{"compound": "BaSrSn4O6", "space_group": "#38", "method": "HSE06", "theoretical electronic band gap [eV]": 1.20}
{"compound": "KLi2As(100) surface", "space_group": "#59", "system": "8.9 Å film", "method": "HSE06", "E_vac − E_CBM [eV]": 2.36}
{"compound": "Hf6GaBi2", "space_group": "P-62m", "system": "neutral O interstitial, 27-atom cell", "method": "vdW-DF3-opt2", "electronic density of states near the Fermi level (within about 0.4 eV) [states/eV per atom]": 0.448}
{"compound": "ScPdCu(100) surface", "space_group": "#63", "system": "8.5 Å film", "method": "r2SCAN", "theoretical electronic band gap [eV]": 0.00}
{"compound": "MgPd2Au5", "space_group": "#55", "system": "Zn replacing Au (site 3 of 3), 1 in 20", "method": "r2SCAN", "electronic density of states near the Fermi level (within about 0.4 eV) [states/eV per atom]": 0.246}
{"compound": "KPtF6", "system": "(11-20)-oriented film, about 7 Å thick, with Cl for the outermost F", "method": "r2SCAN", "work function Φ [eV]": 7.25}
{"compound": "SnSSe", "space_group": "P2/m", "system": "sheet, 2 layers", "method": "TASK", "IP [eV]": 6.58}
{"compound": "MnFe2CoNi2", "space_group": "P4mm", "method": "HSE06", "remark": "doubtful: it includes the strain energy of another functional's geometry", "heat of formation [eV/atom]": 0.08}
{"compound": "Sr2CdO3", "space_group": "Imm2", "system": "Ga substituting for Cd, 1 in 5", "method": "SOGGA", "remark": "doubtful: it includes the strain energy of another functional's geometry", "substitution energy [eV]": -0.88}
{"compound": "HfCo6Ga5(010) surface", "space_group": "#65", "system": "6.1 Å film", "method": "HISS", "remark": "doubtful", "work function Φ [eV]": 4.52}
{"compound": "Zr4RhGa", "space_group": "I422", "system": "neutral Rh-on-Zr antisite, 24-atom cell, from the pure elements", "method": "r²SCAN+D3(BJ)", "E_form [eV]": -0.05}
{"compound": "L12 Pt3Ag", "space_group": "#221", "system": "Pb replacing Ag, 25% Pb", "method": "r2SCAN", "electronic density of states near the Fermi level (within about 0.4 eV) [states/eV per atom]": 0.843}
{"compound": "Pt2CuAl3", "space_group": "#115", "system": "neutral Al vacancy (next to 5 Al, 1 Cu and 4 Pt), 24-atom cell, from the pure elements", "method": "r2SCAN", "E_form [eV]": 2.66}
{"compound": "Ir2Cu3Al3", "space_group": "#156", "system": "neutral Cu vacancy (next to 4 Al, 3 Cu and 4 Ir), 32-atom cell", "method": "HSE06", "electronic density of states near the Fermi level (within about 0.4 eV) [states/eV per atom]": 0.286}
{"compound": "ZnGaNO", "space_group": "Pca21", "system": "Se substituting for N, 1 in 8", "method": "r2SCAN", "length of lattice vector a [angstrom]": 5.657, "unit cell dimension b [angstrom]": 6.502, "cell parameter along the c axis [angstrom]": 5.331, "average of the 4 shortest interatomic distances from the doping site [angstrom]": 2.373, "change in cell volume per atom [%]": 5.670}
{"compound": "Ca3PBr2Cl", "space_group": "#123", "method": "HSE06", "Voigt–Reuss–Hill shear modulus [GPa]": 26.48, "Young's modulus (Voigt–Reuss–Hill average) [GPa]": 64.98, "ΔH_mix relative to Ca3PBr3 (Pm-3m) and Ca3PCl3 (Pm-3m) [meV atom⁻¹]": 4.376, "ν_H": 0.227, "polycrystalline P-wave velocity [km/s]": 5.076, "polycrystalline shear wave velocity [km/s]": 3.017}